Calculated properties

| Compound | Space group | Method | Result |
|---|---|---|---|
| TiNbAl | P63/mmc | DFT (r2SCAN) | unscreened plasma energy of the conduction electrons 3.20 eV; lowest of the three principal unscreened plasma energies 2.88 eV; lowest plasmon energy ħω_pl 6.87 eV; negative of the ratio of the real to the imaginary part of the permittivity at 633 nm 0.01; solar absorptivity of the opaque material 41 %; visible transmittance T_vis at a film thickness of 10 nm 21 % |
| Zr7Sn | Fm-3m | DFT (r2SCAN) | Bader volume averaged over Zr sites 21.7 Å3; Bader volume averaged over Sn sites 30.2 Å3 |
| CsRb₂Ca₂F₇ | I4/mmm, tetragonal | hybrid DFT (HSE06) | theoretical band gap 8.3 eV |
| iridium | P4₂/mnm, tetragonal | DFT (r2SCAN) | width of the hyperbolic region 0.00 eV; average interband ε₂ between 800 and 2500 nm 84 |
| C2H6AlCl3Te | Pbcm | r2SCAN+rVV10 | theoretical E_g^dir 4.32 eV; theoretical band gap with SOC 4.22 eV |
| rubidium manganate(VI) | Pnma, orthorhombic | r2SCAN+U shifted to the HSE06 gap | theoretical absorption threshold measured from the band-gap energy 0.19 eV; direct optical absorption onset E_onset at 10 μm⁻¹ 3.74 eV; 589 nm absorption coefficient due to k-conserving transitions 1.4 per μm; ideal solar cell efficiency for a 0.5 μm thick absorber with direct absorption only 10.0 % |
| LaPd₃Al₂ | P6/mmm, hexagonal | DFT (r2SCAN) | ε″ (interband, 0.5 eV) 48; ε″ (interband, 0.75 eV) 29; ε″ (interband, 1 eV) 31; ε″ (interband, 1.25 eV) 21; ε″ (interband, 1.5 eV) 16; ε″ (interband, 2 eV) 12 |
| Ni₂AgGa | P4/mmm, tetragonal | DFT (r2SCAN) | Bader volume averaged over Ni sites 11.9 Å3; Bader volume averaged over Ag sites 15.1 Å3; Bader volume averaged over Ga sites 12.3 Å3 |
| Ba₂PtGa | P2₁/m, monoclinic | DFT (r2SCAN) | Bader volume averaged over Ba sites 31.6 Å3; Bader volume averaged over Pt sites 37.1 Å3; Bader volume averaged over Ga sites 30.2 Å3 |
| Cs₃Ca₂At₂Br₅ | I4/mmm, tetragonal | r2SCAN+rVV10 | Bader volume averaged over Cs sites 40.8 Å3; Bader volume averaged over Ca sites 13.5 Å3; Bader volume averaged over At sites 66.0 Å3; Bader volume averaged over Br sites 40.7 Å3 |
| CaGeP | P4/nmm | DFT (r2SCAN) | volume-specific absorption cross-section σ_abs/V of a small sphere in H₂O (400–700 nm) 19 μm²/μm³; volume-specific absorption cross-section σ_abs/V of a small sphere in H₂O (700–1350 nm) 12 μm²/μm³ |
| RbCoH₄ | C2/m, monoclinic | DFT (r2SCAN) | enthalpy of formation -0.1 eV per atom |
| lithium propanoate | P2₁/c, monoclinic | r2SCAN+rVV10 | electron effective mass 4.00 m0 |
| WRu₂Ir | Amm2, orthorhombic | DFT (r2SCAN) | plasma energy ħω_p 4.55 eV; Fermi velocity v_F (rms) 4.14 ×10⁵ m/s; interconnect figure of merit ρλ 11.5 ×10⁻¹⁶ Ω m²; ω_p,min 4.48 eV; ω_p,max 4.59 eV; ρ × λ (best axis) 11.0 ×10⁻¹⁶ Ω m² |
| C6H6N10O10 | P21/c | r2SCAN+rVV10 | minimum H–O interatomic distance 0.97 angstrom; minimum H–N interatomic distance 1.06 angstrom; minimum O–N interatomic distance 1.22 angstrom; shortest N–N distance 1.27 angstrom; minimum C–N interatomic distance 1.33 angstrom; shortest C–C distance 1.40 angstrom |
| Sc₂Pd₆Ga | R-3m, rhombohedral | DFT (r2SCAN) | reflectance (λ = 450 nm) 59 %; reflectance (λ = 550 nm) 58 %; reflectance (λ = 633 nm) 59 %; reflectance (λ = 650 nm) 58 % |